Within r2SCAN+rVV10, the band of the N-H stretch of NH bonded to Mo and N (mixed with the symmetric N-H stretch of weakly hydrogen-bonded NH2 bonded to N; one mode per cell) at the reacting site after the step O-MoCl4* + N2H4 → O-MoCl3(NHNH2)* + HCl (earlier: MoCl5 binds at O-H and loses Cl as HCl) on SiO2(101) (α-cristobalite, 4.9 single silanols/nm²) (supercell cross-section 1.6 nm²) (remark: the product may have lower forms) is found to have an average interatomic distance in the bonds that stretch of 1.020 angstrom, an interatomic force constant along the bond axis, from the Cartesian Hessian of 39.3 eV/Å² and a share of the assigned vibration in the band of 77 %.